cubic PdTa₃ (space group Pm3̄n), neutral vacant Pd site (VPd), supercell size: 32 atoms by r²SCAN-L → electronic density of states near the Fermi level (within about 0.4 eV) 0.963 states/eV per atom
Ba2Nb5O9 (space group P4/mmm), Gd substituting for Ba, 1 in 4 by DFT (PBEsol) → electronic density of states near the Fermi level (within about 0.4 eV) 0.464 states/eV per atom, near-EF spin polarization -47.59 %, net magnetic moment of the simulation cell (spin only) 6.704 μB, highest spin moment of any atom 6.662 μB
Ti9NbZn2 (space group P4/mmm), neutral Ti vacancy (site 1 of 4), 24-atom cell, from the pure elements by HSE06 hybrid DFT (remark: doubtful: it includes the strain energy of another functional's geometry) → E_f 2.7 eV
tetragonal ZrSc₄N₄ (space group I4/m), In on the Sc site (InSc), sublattice concentration 1/16 by HSE06 hybrid DFT → electronic density of states near the Fermi level (within about 0.4 eV) 0.283 states/eV per atom
orthorhombic HfCu₂BaSe₄ (space group I222) by TM (remark: doubtful: it includes the strain energy of another functional's geometry) → ΔHf -0.9 eV/atom
(1 0 0) tetragonal ordered MgS₀.₈Se₀.₂ surface (space group I4/mmm), t_film = 3.7 Å by HISS → ionization energy 6.0 eV
(1 0 0) monoclinic ordered Mn₂Ga₀.₅Al₂.₅ surface (space group C2/m), t_film = 11.8 Å by r²SCAN+rVV10 → γ_surf 1.9 J/m²
Y2PdAs2 (space group P63mc), Ni substituting for Pd, 1 in 8 by r²SCAN-L → electronic density of states near the Fermi level (within about 0.4 eV) 0.219 states/eV per atom
hexagonal Sn₃Ir₂Ti₃ (space group P6̄2m), Hf on the Ti site (HfTi), sublattice concentration 1/9 by r²SCAN-L → electronic density of states near the Fermi level (within about 0.4 eV) 0.717 states/eV per atom
Föppl-structure LiO, Bi on the Li site (BiLi) (site 2 of 2), sublattice concentration 1/16 by r2SCAN meta-GGA (remark: doubtful) → substitutional energy 0.8 eV
monoclinic ordered Sn₀.₆Si₀.₄ (space group Cm), Ge on the Si site (GeSi) (next to 1 Si and 3 Sn), sublattice concentration 1/12 by HSE06 hybrid DFT → electronic density of states near the Fermi level (within about 0.4 eV) 0.047 states/eV per atom
Ta2NbW2Mo4 (space group C2/m), (100) surface, 19.3 Å film by SCAN+rVV10 → vacuum work function 4.3 eV